Ru(0001) (clean surface), C atom (bonded to 2 H, C and Si) of intact adsorbed Si(nPr)(OMe)3, adsorption density 0.63 nm⁻² by r2SCAN on r2SCAN+rVV10 geometries -> Q$_{Bader}$ of C (ground state) -0.71 e, net Bader charge of the core-ionized carbon atom, core-hole charge included -1.41 e, adsorbate's uptake of Bader electrons in response to core ionisation (overstates the charge transfer) 0.37
Cu(111) (clean surface), C atom (bonded to O and Co, and to Cu of the surface; one of 4 alike) of intact adsorbed Co2(CO)8, adsorption density 1.14 nm⁻² by r2SCAN on r2SCAN+rVV10 geometries (remark: at best metastable, as a reacted form is lower) -> Q$_{Bader}$ of C (ground state) 0.83 e, net Bader charge of the core-ionized carbon atom, core-hole charge included 0.13 e, adsorbate's uptake of Bader electrons in response to core ionisation (overstates the charge transfer) 1.06
β-Si3N4(0001) with 6.0 NH2 and 6.0 NH per nm², C atom (in C2CoNO3; bonded to O and Co; one of 2 alike) of the adsorbed product of the step Co(CO)3(NO) → Co(CO)2(NO)* + CO, coverage 0.67 per nm² by r2SCAN on r2SCAN+rVV10 geometries (remark: the product may have lower forms; less sure, as electrons probably drifted into a level that the hole pulls down) -> net Bader charge of the core-ionized carbon atom, core-hole charge included 0.41 e, adsorbate's uptake of Bader electrons in response to core ionisation (overstates the charge transfer) 0.19
hydroxyl-covered (0001) face of alpha-Al$_2$O$_3$ bearing 15.3 bridged OH groups per square nanometre, C atom (in C4H10AlO2; bonded to 3 H and O) of the adsorbed product of the step O-AlMe(OiPr)* + H2O2 → O-Al(OMe)(OiPr)* + H2O (earlier: AlMe2(OiPr) monomer binds at O-H and loses Me as CH4), adsorption density 0.73 nm⁻² by r2SCAN on r2SCAN+rVV10 geometries (remark: the product may have lower forms) -> Q$_{Bader}$ of C (ground state) 0.65 e, net Bader charge of the core-ionized carbon atom, core-hole charge included -0.51 e, adsorbate's uptake of Bader electrons in response to core ionisation (overstates the charge transfer) 0.08
bare Co(0001), C atom (bonded to O and Ru, and to 2 Co of the surface) of intact adsorbed tricarbonyl(1,3-cyclohexadiene)ruthenium, coverage 1.19 per nm² by r2SCAN on r2SCAN+rVV10 geometries -> Q$_{Bader}$ of C (ground state) 0.45 e, net Bader charge of the core-ionized carbon atom, core-hole charge included -0.25 e, adsorbate's uptake of Bader electrons in response to core ionisation (overstates the charge transfer) 1.08
clean monoclinic HfO$_2$(-111) surface, C atom (in C4H10N; bonded to 2 H, N and C; one of 2 alike) of the adsorbed product of the step SiH2(NEt2)2 → SiH2(NEt2)* + NEt2*, adsorption density 0.76 nm⁻² by r2SCAN on r2SCAN+rVV10 geometries (remark: the product may have lower forms) -> Q$_{Bader}$ of C (ground state) 0.38 e, net Bader charge of the core-ionized carbon atom, core-hole charge included -0.74 e, adsorbate's uptake of Bader electrons in response to core ionisation (overstates the charge transfer) 0.19, CLS_max − CLS_min for C 1s over like atoms (initial state) 0.19 eV
4H-silicon carbide, (P$_{\mathrm{Si}}$–Ge$_{\mathrm{Si}}$) defect complex, 4H polytype, charge +1, on the Si site with 4 C at 1.89 to 1.90 Å and the Si site with 4 C at 1.88 to 1.89 Å, atom: C with 1 P at 1.81 Å, 2 Si at 1.91 Å and 1 Ge at 1.99 Å, 1.8 Å from the defect by r2SCAN -> QTAIM atomic charge of C in the ground state -2.26 e, C Bader charge variation ΔQ with respect to the perfect lattice 0.51 e
α-quartz SiO$_2$(0001) with Si–O–Si bridges closing the surface and no hydroxyls, C atom (bonded to H, O and 2 C) of intact adsorbed AlMe2(OiPr), adsorption density 0.70 nm⁻² by r2SCAN on r2SCAN+rVV10 geometries -> Q$_{Bader}$ of C (ground state) 0.49 e, net Bader charge of the core-ionized carbon atom, core-hole charge included -0.57 e, adsorbate's uptake of Bader electrons in response to core ionisation (overstates the charge transfer) 0.09